Computed values

YCrTeO6 (P-31c, No. 163) / r2SCAN+U / free path beyond which half of the heat is carried at 300 K by the Boltzmann equation in r2SCAN+U: 51.7 nm / share of the heat-carrying phonons' scattering that is by four-phonon collisions at 300 K by the Boltzmann equation in r2SCAN+U: 2.5 %
MgBeS2(110) slab (Pna21, No. 33) / r2SCAN / ionization energy: 7.0 eV
CaGe3Se4 (Cc, No. 9) / B3LYP / volume: 28 Å³ per atom
calcium ferrite-type CaAl2O4 (Pnma, No. 62) / r2SCAN / lattice thermal conductivity along a at 300 K by the Boltzmann equation in r2SCAN: 10.60 W/(m K) / lattice thermal conductivity along b at 300 K by the Boltzmann equation in r2SCAN: 22.20 W/(m K) / lattice thermal conductivity along c at 300 K by the Boltzmann equation in r2SCAN: 9.70 W/(m K) / free path beyond which half of the heat is carried at 300 K by the Boltzmann equation in r2SCAN: 19.9 nm / mean lattice thermal conductivity with one isotope of each element at 300 K by the Boltzmann equation in r2SCAN: 14.33 W/(m K) / share of the heat-carrying phonons' scattering that is by four-phonon collisions at 300 K by the Boltzmann equation in r2SCAN: 3.4 %